First-principles data

We ran PBEsol (partly with r2SCAN force constants) + T-matrix and Boltzmann transport on C on Ga's site in zinc-blende GaP (F-43m) (charge +1, no free-carrier scattering, 1e20 defects/cm³, 300 K, relaxation-time approximation) (remark: the same calculation in r2SCAN missed its lab check on dopants that give free carriers; the defect's scattering is probably a little low) and found that its 50% accumulation frequency of the lattice thermal conductivity is 1.6 THz and its phonon mean free path (MFP) at which cumulative κ reaches 50% of the total is 610 nm.
When Hf2CoP (P21/m) (r2SCAN structure, axes b < a < c) is calculated with PBEsol + Boltzmann transport with a constant relaxation time (remark: the same calculation in r2SCAN missed its lab check on Hall coefficients for a constant mean free path), the directional mean of the ordinary Hall coefficient for ω$_{cτ}$ ≪ 1 at 295 K (R$_H$ < 0 for electrons) is 0.031 ×10⁻¹⁰ m³/C.